Calculations on Ti2Nb3Ru5 in P4/mmm with PET-MAD-S 1.6 (machine-learned potential) yield a cell volume per atom of 15.5 Å³/atom.
With v2-sregTM, we obtain for Ca3CuN2O in #123 a calculated band-gap energy of 0.00 eV.
With LDA, we obtain for Cu2SiS3 in #8 (remark: doubtful: it includes the strain energy of another functional's geometry) an energy relative to the ordered Cc structure of 116.4 meV per atom.
Calculations on Rb2MgHgF6 in Fm-3m with TPSSh yield a calculated smallest valence-to-conduction band gap at the same k-point of 4.330 eV.
With HSE06, we obtain for Cs3K2AgSb2 in #166 an a-axis length of 6.300 Å, a c of 29.73 Å, a calculated density of 4.037 g/cc, an average distance from each atom to its closest neighbor of 3.364 Å, a shortest Cs–neighbor distance in the first coordination shell of 3.758 Å and a maximum distance from Cs to its first-shell neighbors of 4.466 Å.
With SevenNet-0 (machine-learned potential), we obtain for CaMgCd2Al2 in #164 a GH of 16.99 GPa, a Young's modulus (Voigt–Reuss–Hill average) of 45.52 GPa, a stiffness matrix element C11 of 91.76 GPa, a stiffness matrix element C12 of 49.16 GPa, a stiffness matrix element C13 of 31.35 GPa and a stiffness matrix element C33 of 49.70 GPa.
Calculations on MnRuBr6 in C2/m (-2.4% biaxial strain in the (010) plane) with r2SCAN+rVV10 yield a cell volume per atom of 26.3 Å³/atom.
Calculations on Be2Si in Fm-3m with LDA yield a near-Fermi-level density of states (DOS, window half-width ≈ 0.2 eV) of 0.135 states/eV per atom.
Calculations on Ca2MnMoO6 in #87 with AM05+SOC (remark: doubtful) yield a near-Fermi-level density of states (DOS, window half-width ≈ 0.2 eV) of 0.338 states/eV per atom, a largest local magnetic moment (spin contribution) of 2.292 Bohr magnetons and a max. abs. orbital moment on a single atom of 0.041 Bohr magnetons.
Calculations on Mn2FeCo4Ni5 in Pmm2 (-1.5% biaxial strain in the (001) plane) with PBEsol yield an a-axis length of 3.435 Å, a lattice constant b of 3.460 Å, a c of 10.51 Å, a calculated density of 9.243 g/cc, an average distance from each atom to its closest neighbor of 2.434 Å and a shortest Ni–neighbor distance in the first coordination shell of 2.432 Å.
With PET-OMat-S (machine-learned potential), we obtain for Nb2Pd7 in #12 an incompressibility of 176 GPa.
When unstrained Ni3Fe (Cu3Au type, Pm-3m) is measured, the saturation moment per atom is 1.2 μB (0 K, ordered state). With PBEsol, we obtain for Ni3Fe in #59 (-3% (001) biaxial strain) a magnetic moment of 1.11 μB per atom.